With HSE06+D3(BJ), we obtain for the (110) surface plane of lutetium nitride [Fm3̄m] (film thickness 10.1 Å) a calculated band gap E_g of 1.56 eV. Experiment gives bulk LuN (rock-salt, Fm-3m) a band gap of 1.55 eV. With DFT-r2SCAN, we obtain for TiHf₂NbO₈ [C2/m] a V/N of 12.0 Å³ per atom. Calculations on the (010) surface plane of TiPtSi₂ [Pmc2₁] (film thickness 18.7 Å) with DFT-PBE yield an E_surf of 1.28 J m-2. With DFT-PBE, we obtain for YInGa₂O₆ [R3] an electron band mass of 0.28 m_0.